First-principles data

With HSE06, we obtain for InSnMoO$_6$ (space group P4$_2$nm) an optical permittivity ε$_{opt}$ of 5.00, a refraction index of 2.24, a birefringence magnitude of 0.139, a below-bandgap Fresnel reflectance of 0.146 and an electronic polarizability of 14.8 Å³ per formula unit.
Calculations on NdBi$_2$O$_4$Cl (space group P4/mmm) with HSE06 yield an optical permittivity ε$_{opt}$ of 4.91, a refraction index of 2.22, a birefringence magnitude of 0.160, a below-bandgap Fresnel reflectance of 0.143 and an electronic polarizability of 18.9 Å³ per formula unit.
Calculations on C$_2$H$_{10}$N$_2$Nd$_2$O$_{16}$S$_4$ (space group P$\bar{1}$) with HSE06 yield an optical permittivity ε$_{opt}$ of 2.61, a refraction index of 1.62, a birefringence magnitude of 0.062, a below-bandgap Fresnel reflectance of 0.055 and an electronic polarizability of 30.7 Å³ per formula unit.
Calculations on Rb$_2$LiVO$_4$ (space group Cmc2$_1$) with r²SCAN yield an optical permittivity ε$_{opt}$ of 2.77, an ε$_{ion}$ of 4.62, a refraction index of 1.66, a birefringence magnitude of 0.026, a below-bandgap Fresnel reflectance of 0.062 and an electronic polarizability of 11.9 Å³ per formula unit.
With r2SCAN+U and HSE06, we obtain for BaCo$_2$F$_6$ (space group P$\bar{3}$1m) an optical permittivity ε$_{opt}$ of 2.17, an ε$_{ion}$ of 5.27, a refraction index of 1.47, a birefringence magnitude of 0.016, a below-bandgap Fresnel reflectance of 0.037 and an electronic polarizability of 9.49 Å³ per formula unit.
With HSE06, we obtain for Y2GeO5 (space group P21/c) an optical permittivity ε$_{opt}$ of 3.43, a refraction index of 1.85, a birefringence magnitude of 0.050, a below-bandgap Fresnel reflectance of 0.089 and an electronic polarizability of 11.5 Å³ per formula unit. When Y2GeO5 (phase not stated) is measured, the refractive index is 1.848.
With HSE06, we obtain for Al(TeO3)F (space group P21/c) an optical permittivity ε$_{opt}$ of 3.42, a refraction index of 1.85, a birefringence magnitude of 0.125, a below-bandgap Fresnel reflectance of 0.089 and an electronic polarizability of 7.79 Å³ per formula unit.
With HSE06, we obtain for Mg$_2$Pd$_3$O$_8$ (space group C2/m) an optical permittivity ε$_{opt}$ of 6.00, a refraction index of 2.45, a birefringence magnitude of 0.640, a below-bandgap Fresnel reflectance of 0.176 and an electronic polarizability of 21.9 Å³ per formula unit.
With HSE06, we obtain for tetragonal CaAgBiF6 (space group P4_2nm) an optical permittivity ε$_{opt}$ of 2.41, a refraction index of 1.55, a birefringence magnitude of 0.047, a below-bandgap Fresnel reflectance of 0.047 and an electronic polarizability of 11.8 Å³ per formula unit.
With r2SCAN+U and HSE06, we obtain for BaSr$_3$Mn$_4$O$_{12}$ (space group P$\bar{6}$m2) an optical permittivity ε$_{opt}$ of 5.35, an ε$_{ion}$ of 23.5, a refraction index of 2.31, a birefringence magnitude of 0.304, a below-bandgap Fresnel reflectance of 0.157 and an electronic polarizability of 33.8 Å³ per formula unit.
Calculations on BaSr$_3$Bi$_2$O (space group I4mm) with r2SCAN and r2SCAN+rVV10 yield an optical permittivity ε$_{opt}$ of 8.24, an ε$_{ion}$ of 9.43, a refraction index of 2.87, a birefringence magnitude of 0.131, a below-bandgap Fresnel reflectance of 0.234 and an electronic polarizability of 38.5 Å³ per formula unit.
Calculations on Ca$_2$Ge$_7$O$_{16}$ (space group P$\bar{4}$b2) with r²SCAN yield an optical permittivity ε$_{opt}$ of 3.30, an ε$_{ion}$ of 6.21, a refraction index of 1.82, a birefringence magnitude of 0.003, a below-bandgap Fresnel reflectance of 0.084 and an electronic polarizability of 31.2 Å³ per formula unit.